Calculated properties

According to transition-state theory on HSE06-D3(BJ)//r2SCAN+rVV10 with a ωB97M-V cluster correction, the reaction O-AlEt(OH)* + H2O → O-Al(OH)2* + C2H6 (co-reactant's ligand exchange; following O-H* + AlEt3 → O-AlEt2* + C2H6 and then O-AlEt2* + H2O → O-AlEt(OH)* + C2H6; the grafted Al is bonded to one O and one OH of the surface) on low-cristobalite SiO2(101) carrying 4.9 single (Q³) SiOH groups per 100 Å² (in-plane supercell area of 1.63 nm²) (remark: r2SCAN+rVV10 missed its lab check on barriers) has a log10 of the rate constant (s⁻¹) for reaction from the adsorbed state at 400 °C of 2.2.
At the transition-state theory on HSE06-D3(BJ)//r2SCAN+rVV10 with a ωB97M-V cluster correction level, the etch step (*N)SiF3 + HCl(g) → *NH + SiClF3(g) (HCl breaking the last Si-N back bond; once the site has reacted with 2 HF) on β-Si3N4(0001) slab capped with 6.0 OH/nm² and 6.0 NH/nm² (simulation cell of 1.50 nm²) (remark: r2SCAN+rVV10 missed its lab check on barriers; a higher saddle may lie on the way; a proton is already shared or passed in the adsorbed state; other bonds change too; the reference surface relaxed to a lower form; the surface is metastable, as it has a lower form) shows a log10 of the rate constant in s⁻¹ for reaction from the adsorbed state at 25 °C of -11.9, a log10 of the rate constant in s⁻¹ for reaction from the adsorbed state at 250 °C of -1.2 and a log10 of the rate constant in s⁻¹ for reaction from the adsorbed state at 600 °C of 4.5.